DFT results

compound; symmetry; system; theory; remark; result; experiment
stannite-type silver zinc tin sulfide; -; -; MACE-MPA-0 (machine-learned potential); -; volume per atom 23.6 Å^3/atom; -
BaAl₄O₇; P6₃/m; -; r²SCAN-L; -; effective mass of electrons 0.50 m0; -
Hf2PdSi2; Immm; (100) surface, 3.8 Å film; DFT (r2SCAN); -; surface formation energy 2.22 J m⁻²; -
LaAu₂In₂; I4/mmm; (100) facet, film thickness 6.5 Å; DFT (r2SCAN); -; surface formation energy 0.94 J m⁻²; -
AgZn₇Ga₄; P3̄m1; -; N12; -; density of states N(E) averaged over approximately E_F ± 0.4 eV 0.308 states/eV per atom; -
Ca2AgIn; Fm-3m; Hg substituting for Ag, 1 in 8; r²SCAN+SOC; doubtful: it includes the strain energy of another functional's geometry; substitutional energy -0.81 eV; -
MoN; P63/mmc; Gd substituting for Mo (site 1 of 2), 1 in 16; DFT (r2SCAN); doubtful: it includes the strain energy of another functional's geometry; substitutional energy -1.12 eV; -
Cu₂HgSiS₄; I4̄2m; -; DFT-PBEsol; -; E_f -0.44 eV atom⁻¹; -
Mg₃Rh₂Zn₄; C2/m; (001) facet, film thickness 7.7 Å; PET-OMat-S (machine-learned potential); -; surface formation energy 0.81 J m⁻²; -
TlIO₄ (thallium(I) periodate); I4₁/a; neutral thallium vacancy (VTl), 24-atom host supercell, chemical potentials taken from the elemental phases; DFT-PBEsol; -; E_f 3.17 eV; -
FePt₅Zn₄; P4/mmm; (110) facet, film thickness 4.0 Å; DFT (r2SCAN); -; "density of states N(E) averaged over approximately E_F ± 0.2 eV 0.434 states/eV per atom; spin polarization near E_F -21.80 %; maximum spin magnetic moment on a single atom 3.431 Bohr magnetons"; -
LaInO; P4/nmm; (100) facet, film thickness 8.1 Å; DFT-PBEsol; -; surface formation energy 0.72 J m⁻²; -
Al2Te3; Cc; (010) surface, 6.3 Å film; hybrid DFT (HSE06); -; CBM depth below vacuum 3.99 eV; -
BiScTe₃; R3m; two-dimensional structure, thickness 1 layer; r²SCAN+D3(BJ); -; "mean nearest-neighbour distance 2.968 Å; distance between the outermost atomic planes 7.132 Å; lattice parameter a 4.246 Å"; -
Ba₂LaRhO₆; Fm3̄m; (110) facet, film thickness 6.0 Å; hybrid DFT (HSE06); -; calculated band-gap energy 1.68 eV; -
Y₂SiS; I4₁/amd; -; hybrid DFT (HSE06); -; calculated band-gap energy 0.00 eV; -
Ca₂PtAl₃; R3̄m; magnesium substituting for calcium (MgCa), dopant: Mg, 6.25%; DFT (r2SCAN); -; "lattice parameter a 5.507 Å; c lattice constant 13.38 Å; average of the 16 shortest interatomic distances from the doping site 3.223 Å; volume change per atom -0.882 %"; -
Pt₂PdAu₉; P4/mmm; neutral gold on the platinum site (AuPt), 24-atom host supercell, chemical potentials taken from the elemental phases; PET-OMat-S (machine-learned potential); -; E_f -0.14 eV; -
WNi₆Ga; P4/mmm; neutral tungsten vacancy (VW), periodic cell with 32 atoms; HSEsol; -; density of states N(E) averaged over approximately E_F ± 0.4 eV 0.362 states/eV per atom; -
SrZn4O5; C2/m; -; DFT (r2SCAN); -; E_f -1.78 eV atom⁻¹; -
Zr₂MoFe₃; R3̄m; titanium substituting for zirconium (TiZr), 1 out of 12; DFT (r2SCAN); -; "lattice parameter a 5.075 Å; c lattice constant 12.55 Å; average of the 16 shortest interatomic distances from the doping site 2.993 Å; volume change per atom -0.868 %"; -
BaAl₂S₄ (barium thioaluminate); Cccm; -; hybrid DFT (HSE06); -; calculated band-gap energy 4.81 eV; BaAl2S4 (cubic, Pa-3): band gap = 4.1 eV
Au₃Sb₂; Ibam; -; N12; -; density of states N(E) averaged over approximately E_F ± 0.4 eV 0.417 states/eV per atom; -
TiNbC; R-3m; neutral Ti vacancy, 24-atom cell, from the pure elements; DFT-PBEsol; -; E_f 4.54 eV; -
Ta₄NbSe₄; I4/m; -; SCAN+rVV10; doubtful: it includes the strain energy of another functional's geometry; Nb₅Se₄–Ta₅Se₄ mixing energy (I4/m endmembers as reference) 25.65 meV/atom; -
NbSe₂Br₂; C2/m; two-dimensional structure, thickness 1 layer; r²SCAN+D3(BJ)-ATM; -; effective mass of electrons 0.94 m0; -
TiGa₂; -; (001) thin film, ~12 Å thick, outermost Ga replaced by In; DFT-PBEsol; -; density of states N(E) averaged over approximately E_F ± 0.2 eV 0.464 states/eV per atom; -
Ca₂PtP; Amm2; -; DFT (LDA); doubtful: it includes the strain energy of another functional's geometry; E_f -1.05 eV atom⁻¹; -
Pt₅B₂; C2/c; (110) facet, film thickness 9.0 Å; GAM; -; vacuum work function 4.97 eV; -
CrRu2; C2/m; (001) surface, 6.0 Å film; DFT-PBEsol; -; vacuum work function 5.01 eV; -
W₃Al₄; I4/mmm; -; MS-PBEl; -; calculated band-gap energy 0.00 eV; -
YCu3P2; P-3m1; -; DFT-PBEsol; -; lowest optical phonon frequency at Γ (imaginary shown as negative) 110.4 cm^-1; -